Calculated properties

According to rVV10, Br2 Mn1 (C2/m) ((001) in-plane biaxial strain of +1.6%) has a total magnetic moment per atom of 0.00 μB per atom.